According to HSE06+D3(BJ), trigonal HfNb$_{2}$Te$_{6}$ (space group P-31m, trigonal) has a volume of 24.8 Å³ per atom.
According to r²SCAN, cubic VNiSb (space group F-43m, cubic) (at 2.5 GPa) has a net moment of 0.67 μB per atom.
At the HSEsol level, SnAs3 (space group Pmm2) shows a computed band gap of 0.00 eV.
According to PBEsol, monoclinic Y$_{2}$CuAl$_{3}$ (space group Cm, monoclinic) has a longitudinal speed of sound in a polycrystal of 5.847 km/s, a transverse speed of sound in a polycrystal of 3.449 km/s and an elastic Debye temperature of 420.5 K.
At the SevenNet-l3i5 (machine-learned potential) level, tetragonal Sc$_{3}$TiIn$_{4}$ (space group I4/mmm, tetragonal) (fixed LuSc$_{3}$In$_{4}$ cell) shows a lowest optical phonon at the zone centre (negative if imaginary) of 34.62 cm⁻¹.
According to optB86b-vdW, ZrTaMn2 (space group Cmmm) has a net moment of 0.09 μB per atom.
According to HSE06, rhombohedral Cd$_{2}$Zn$_{3}$S$_{2}$Te$_{3}$ (space group R3m, rhombohedral) ((0001) in-plane biaxial strain of +2.4%, no out-of-plane cell relaxation) (remark: without LO-TO splitting) has a top optical phonon of 301 cm⁻¹.
According to PBEsol, tetragonal Cd$_{4}$Zn$_{2}$Al (space group I4/mmm, tetragonal) has a bulk modulus of 57 GPa.